1. monoclinic Mg<sub>3</sub>HfTiMnN<sub>6</sub> (space group C2): WC (remark: doubtful: it includes the strain energy of another functional's geometry) energy of mixing from Mg3HfTi2N6 and Mg3HfMn2N6 in the C2/m structure 6.792 meV/atom